We ran GGA-PBEsol on chalcopyrite AgGaSe2 (using the NaGaSe2 cell parameters) and found that its avg. NN distance rNN is 2.564 angstrom and its mean distance d_avg of the 4 nearest atoms from the Ag site is 2.790 angstrom.
We ran GGA-PBEsol on Mo2CoNiSi2 (#166) (+1.5% uniaxial deformation along [11-20], cell otherwise fixed) and found that its avg. NN distance rNN is 2.378 angstrom, its distance from nickel to the closest atom in its first coordination shell is 2.366 angstrom and its longest Ni–neighbour distance in the first coordination sphere is 2.429 angstrom.
We ran GGA-PBEsol on a sheet of PbS and found that its avg. NN distance rNN is 2.658 angstrom, its separation of the outermost nuclei along the surface normal is 2.810 angstrom, its length of lattice vector a is 4.161 angstrom and its mean distance d_avg of the 5 nearest atoms from the S site is 2.889 angstrom.
When Zr3GeO8 (#71) (+2% uniaxial deformation along [010], cell otherwise fixed) is calculated with GGA-PBE, the avg. NN distance rNN is 2.014 angstrom, the distance from zirconium to the closest atom in its first coordination shell is 2.064 angstrom and the longest Zr–neighbour distance in the first coordination sphere is 2.167 angstrom.